Calculated properties

Within WC, HfLu<sub>2</sub>N<sub>3</sub> (space group P-3m1) is found to have an electronic DOS in a window of about ±0.2 eV centered on the Fermi energy of 0.167 states/eV per atom.

Within CAM-B3LYP, As<sub>7</sub>P<sub>5</sub>Ru<sub>3</sub> (space group P1) is found to have a K<sub>0</sub> of 129 GPa.

MoO<sub>8</sub>TiY<sub>2</sub> (space group I-4) was studied in r2SCAN meta-GGA, where its E<sub>form</sub> equals -3.27 eV/atom.

Al<sub>2</sub>As<sub>4</sub>BGa (space group Pmm2) was studied in r2SCAN meta-GGA, where its E<sub>form</sub> equals -0.33 eV/atom.

Ba2ZnAl7 (space group P-4m2) was studied in OFR2, where its calculated bandgap energy equals 0.00 eV.

Cd<sub>4</sub>MgSe<sub>5</sub> (space group I-4m2) was studied in MS2, where its conduction-band effective mass equals 0.12 m_0.

hcp Ag (space group P6<sub>3</sub>/mmc) (under +6.75% shear between [0001] and [11-20]) was studied in SCC-DFTB (tight binding) (remark: without LO-TO splitting), where its highest phonon wavenumber at q = 0 (without LO–TO splitting) equals 107 1/cm.

Ga2S2Te (space group R3m) was studied in r2SCAN+rVV10, where its electronic DOS in a window of about ±0.2 eV centered on the Fermi energy equals 0.239 states/eV per atom.

Sr2Cu2In (space group Immm) was studied in PET-OMat-S (machine-learned potential) (remark: without LO-TO splitting), where its highest phonon wavenumber at q = 0 (without LO–TO splitting) equals 123 1/cm.

Mo<sub>3</sub>W<sub>4</sub> (space group R3m) was studied in r2SCAN+D3(BJ)-ATM+SOC, where its electronic DOS in a window of about ±0.2 eV centered on the Fermi energy equals 0.451 states/eV per atom.

delafossite AgInO<sub>2</sub> (+2.4% uniaxial deformation along [1-100], cell otherwise fixed) was studied in HSE06 hybrid DFT, where its lowest ω<sub>opt</sub>(Γ) (< 0 if imaginary) equals 82.69 1/cm.

VRh3 (space group Pm-3m) (+0.75% uniaxial strain along [111]) was studied in GGA-PBEsol, where its electronic DOS in a window of about ±0.2 eV centered on the Fermi energy equals 0.589 states/eV per atom, its mean carrier speed at the Fermi energy equals 4.884 10⁵ m/s, its energy difference ΔE with respect to the unstrained lattice equals 1.206 meV per atom and its uniaxial stress σ (positive in tension) equals 3.859 GPa.

Within GGA-PBEsol, CdI<sub>4</sub>LiNa (space group P2/m) is found to have a K<sub>0</sub> of 15 GPa.

TiV2MoN4 (space group P3m1) was studied in PET-OMat-S (machine-learned potential), where its E<sub>form</sub> equals -1.08 eV/atom.

Cu<sub>2</sub>SrZr (space group P4/mmm) was studied in GGA-PBEsol, where its Debye temperature Θ<sub>D</sub> from the average sound velocity equals 269.0 K.

Within r2SCAN meta-GGA, PbS<sub>2</sub>SeTeZn<sub>3</sub> (space group Pm) is found to have a V/N of 25.2 Å^3/atom.